Crystal  Symmetry  Case  Functional  Remark  Result
gaseous Au(C2H4)  -  name: (ethylene)gold  ωB97M-V without VV10//ωB97X-D3(BJ)  -  μ 3.08 D
CH3CH2OH* + Cl* → CH3CH2O* + HCl* step on the (110) surface of W  -  -  RPBE//rev-vdW-DF2  not checked against measurements  reaction energy relative to isolated adsorbed species, without coadsorbate interactions 0.93 eV
β-Si3N4(0001) with 6.0 NH2 and 6.0 NH per nm²  -  N atom (in BCl2H5HfN3; bonded to 2 H, B and Hf) of the adsorbed product of the step Hf-N-H* + BCl3 → Hf-N-BCl2* + HCl (earlier: HfCl4 binds at N-H and loses Cl as HCl, then NH3 replaces the grafted group's Cl with NH2, releasing HCl (three times)), coverage 0.67 per nm²  r²SCAN+rVV10  the product may have lower forms  length of the N–H bond 1.01 Å; length of the N–B bond 1.56 Å; length of the N–Hf bond 2.35 Å; vertical offset Δz from the highest non-H atom of the pre-adsorption surface 2.6 Å
SiIN(CH3)2* → N(CH3)2* + SiI* on Si-terminated NbSi2(10-12)  -  -  RPBE//rev-vdW-DF2  not checked against measurements; a pose with a barely broken bond is lower  reaction energy relative to isolated adsorbed species, without coadsorbate interactions -0.43 eV
the reaction Ta(CH3OH)(CH3O)N* → Ta(CH3O)N* + CH3OH* on N-terminated ε-TaN(10-11)  -  -  RPBE//rev-vdW-DF2  this method puts whole depositions too far uphill  reaction energy relative to isolated adsorbed species, without coadsorbate interactions -0.43 eV
Al(C2H5)2Cp adsorbed on Al-terminated RuAl(100)  -  -  detailed balance with unit sticking on optB88-vdW//rev-vdW-DF2  the same calculation in rev-vdW-DF2 missed its lab check on binding energies  lg(k_des/s⁻¹) at T = 200 °C 0.0; lg(k_des/s⁻¹) at T = 300 °C 3.5; lg(k_des/s⁻¹) at T = 400 °C 5.9
clean CoSi2(111) with the surface stacking sequence Si/Co/Si  -  C atom (bonded to 3 F and C; 2.9 Å above the adsorbate-free surface's top heavy atom) of intact adsorbed hexafluoroacetylacetone (enol), surface coverage 0.91 nm⁻²  r²SCAN on r²SCAN+rVV10 geometries  -  ground-state QTAIM charge of C 1.84 e; Bader charge of C with the core hole (hole charge included) 0.85 e; change in adsorbate Bader electron population from the ground state to the core-hole state (overestimates electron transfer) 0.56
BCl2⁺ + CF3 dissociation channel of isolated B(CF3)Cl2⁺  -  -  ωB97M-V//ωB97X-D3(BJ)  not checked against measurements  ΔE of dissociation at 0 K 0.42 eV
glassy InGaZnO4  -  In atom (bonded to 6 O; 3.66 Å from the defect) at an O vacancy holding one H (charge +1; as H on metal; the missing O was bonded to 2 Ga and 1 Zn; nearest metals Zn at 2.2 Å, Ga at 2.2 Å, Ga at 2.4 Å, Zn at 2.8 Å and Ga at 3.2 Å)  r2SCAN  such values missed their lab check, which had only other elements; a learned potential made the glass  indium-115 quadrupolar coupling C_Q 198 MHz; electric field gradient asymmetry parameter 0.58
gas-phase dissociation Re(O)Me → ReMe + O  -  -  r²SCAN-D4//ωB97X-D3(BJ)  not checked against measurements; includes a large, rough spin-orbit shift  bond dissociation energy at 0 K 6.94 eV
CuAu-I ordered In0.5Ga0.5As  P-4m2  v_In-v_As associate, ordered alloy, lowest-energy configuration for each charge state  DD-r²SCAN  not checked against measurements  lowest eigenvalue of the elastic dipole tensor in charge state 0 (positive for lattice expansion) -7.2 eV; intermediate eigenvalue of the elastic dipole tensor in charge state 0 (positive for lattice expansion) -1.7 eV; maximum eigenvalue of the elastic dipole tensor P_ij for q = 0 (positive = expansive) 1.1 eV
the reaction HI* + O* → OH* + I* on Si-terminated hexagonal MoSi2(10-11)  -  -  harmonic transition-state theory on optB88-vdW//rev-vdW-DF2  the same calculation in rev-vdW-DF2 missed its lab check on barriers  log10 k_fwd (s⁻¹ per site, unit coverages) at 200 °C 11.2; log10 k_fwd (s⁻¹ per site, unit coverages) at 300 °C 11.4; log10 k_fwd (s⁻¹ per site, unit coverages) at 400 °C 11.5